Computed values

DFT (PBEsol) predicts that Ti$_{8}$Si$_{2}$C$_{3}$N (space group Cm) has an average volume per atom of 12.3 Å³ per atom.
DFT-LDA predicts that CoNi$_{2}$Ge (space group P4/mmm) has an average volume per atom of 10.6 Å³ per atom.
r2SCAN meta-GGA predicts that IrAgCoCu (space group P3m1) (in the IrRhCoCu lattice) has a density of states within about 0.2 eV of the Fermi energy of 0.573 states/eV per atom, a mean carrier speed at the Fermi energy of 4.903 10⁵ m/s, an electron spin polarization in an energy window around E$_{F}$ of -43.19 % and a largest on-site spin moment of 2.031 Bohr magnetons.
r2SCAN+rVV10 predicts that Ca5Pb4Al (space group P4/mmm) (at 1 GPa) has a density of states within about 0.2 eV of the Fermi energy of 0.349 states/eV per atom.
rev-vdW-DF2 gives TiS$_{3}$ (space group P2$_{1}$/m) (applied [100]–[010] shear of +3.6%) (remark: doubtful: the gap is so narrow that the bands may be crossed or inverted) a theoretical minimum direct band gap of 0.183 eV. Experiment gives unstrained TiS3 (P21/m) a band gap of 1.3 eV.
r2SCAN meta-GGA predicts that TaNbInSi (space group P-3m1) has an average volume per atom of 19.2 Å³ per atom.
DFT (PBEsol) gives Cd$_{5}$MgSe$_{4}$Te$_{2}$ (space group P3m1) a crystal density of 5.370 g cm⁻³, a mean nearest-neighbor separation of 2.661 Å, an a of 4.391 Å, a lattice parameter c of 21.43 Å and an average Mg-site bond length (4 nearest neighbors) of 2.613 Å.
r2SCAN meta-GGA predicts that MgZnSn2As4 (space group Fmm2) has an average volume per atom of 26.4 Å³ per atom.